First-principles data

ferroelectric o-phase (Pca21) HfO2 (111) layer between two grounded Ru (0001) contacts, 6 cation planes thick, hcp Ru strained to fit the film, abrupt single-domain model, polarization counted from cubic fluorite, with 1/2 O removed and 1/2 N added for each outermost cation at its top interface, polarized away from the top interface by PBEsol with a finer k-mesh on r2SCAN+rVV10 geometries (remark: not checked against measurements; includes any change in the interface's reconstruction) → energy change from the stoichiometric interface (relative to O2 and N2 at 0 K, uncorrected) 2.04 eV per O replaced
short-circuited Ir(111)/Hf0.5Zr0.5O2(111)/Ir(111) capacitor with the film in the ferroelectric Pca2_1 phase, 6 cation planes thick, ordered alloy, fcc Ir strained to fit the film, abrupt single-domain model, polarization counted from cubic fluorite, with 1/2 O removed and 1/2 F added for each outermost cation at its top interface, polarized toward the top interface by r2SCAN+rVV10 (remark: not checked against measurements; includes any change in the interface's reconstruction) → energy change from the stoichiometric interface (relative to O2 and F2 at 0 K, uncorrected) -0.63 eV per O replaced